We ran r2SCAN with independent particles and HSE06's gap on Mg2KCsF6 (Fm-3m) (gap: HSE06, wavelength: 589, thickness: 500) and found that its difference in optical absorption threshold between polarizations is 0.00 eV, its linear absorption coefficient at a wavelength of 589 nm is 0.00 per μm, its high-frequency dielectric constant ε∞ in the independent-particle approximation is 2.20 and its νd is 104.1.
We ran r2SCAN with independent particles and HSE06's gap on MgLi2GeO4 (Pmn2_1) (gap: HSE06, wavelength: 589, thickness: 500) and found that its difference in optical absorption threshold between polarizations is 0.16 eV, its linear absorption coefficient at a wavelength of 589 nm is 0.00 per μm, its high-frequency dielectric constant ε∞ in the independent-particle approximation is 2.73 and its νd is 53.4.
We ran r2SCAN+rVV10 with independent particles and HSE06's gap on Ca3Be4Zn2As6 (P-3m1) (gap: HSE06, wavelength: 589, thickness: 500) and found that its difference in optical absorption threshold between polarizations is 0.11 eV, its linear absorption coefficient at a wavelength of 589 nm is 0.00 per μm, its photovoltaic efficiency limit for an absorber thickness of 500 nm is 4.8 % and its high-frequency dielectric constant ε∞ in the independent-particle approximation is 9.26.
When Be3Ga7AlI16 (P1) (gap: HSE06, wavelength: 589, thickness: 500) is calculated with r2SCAN+rVV10 with independent particles and HSE06's gap, the difference in optical absorption threshold between polarizations is 0.26 eV, the linear absorption coefficient at a wavelength of 589 nm is 0.00 per μm, the photovoltaic efficiency limit for an absorber thickness of 500 nm is 4.1 %, the high-frequency dielectric constant ε∞ in the independent-particle approximation is 5.44 and the νd is 10.4.
We ran r2SCAN with independent particles and G0W0's gap on Ca2PO4I (Pbcm) (gap: G0W0, wavelength: 589, thickness: 500) and found that its difference in optical absorption threshold between polarizations is 0.67 eV, its linear absorption coefficient at a wavelength of 589 nm is 0.00 per μm, its photovoltaic efficiency limit for an absorber thickness of 500 nm is 0.0 %, its high-frequency dielectric constant ε∞ in the independent-particle approximation is 3.25 and its νd is 52.9.
We ran r2SCAN with independent particles and HSE06's gap on K2ZnO2 (Ibam) (gap: HSE06, wavelength: 589, thickness: 500) and found that its difference in optical absorption threshold between polarizations is 0.27 eV, its linear absorption coefficient at a wavelength of 589 nm is 0.00 per μm, its photovoltaic efficiency limit for an absorber thickness of 500 nm is 0.3 %, its high-frequency dielectric constant ε∞ in the independent-particle approximation is 2.99 and its νd is 27.0.
When AlGaSiO5 (P-1) (gap: G0W0, wavelength: 589, thickness: 500) is calculated with r2SCAN with independent particles and G0W0's gap, the difference in optical absorption threshold between polarizations is 0.21 eV, the linear absorption coefficient at a wavelength of 589 nm is 0.00 per μm, the high-frequency dielectric constant ε∞ in the independent-particle approximation is 2.82 and the νd is 98.5.